Calculations on the gas-phase reaction Al(C2H5)2Cl → AlH(C2H5)Cl + C2H4 with RPBE//PBE0-D3(BJ) (remark: the same calculation in ωB97M-V missed its lab check on main-group barriers) yield a ΔH‡(298 K), single step of 125.3 kJ/mol.
Calculations on gaseous MoF5(SH)⁻ (doublet, anion of: pentafluoro(sulfanyl)molybdenum) with ωB97X-D3(BJ) yield a ZPVE of 0.554 eV, a min. harmonic vib. freq. of 101 1/cm and a highest vibrational frequency in the harmonic approximation of 2747 1/cm.